Calculated properties

Calculations on CsCl-type HfPd with r2SCAN meta-GGA yield a reflectivity (450 nm) of 27 %, a reflectivity (550 nm) of 60 %, a reflectivity (633 nm) of 67 % and a reflectivity (650 nm) of 68 %.